Task: estimate the PBEsol result for tetragonal In4RbI5 [I4/m] (+2.25% biaxial strain in the (001) plane, other dimensions held).
Answer: lowest zone-centre optic mode frequency (negative when imaginary) 23.13 cm^-1

Q: What does mBEEF give for trigonal K2RbCl3 [P-3m1]?
A: The calculated bandgap energy is 6.0 eV.

Q: What does PET-OMAD-S (machine-learned potential) give for hexagonal BiBa [P-6m2]?
A: The V/N is 44 Å³ per atom.

Q: What does HSE06 give for hexagonal AlAuZr [P63/mmc]?
A: The calculated bandgap energy is 0.0 eV.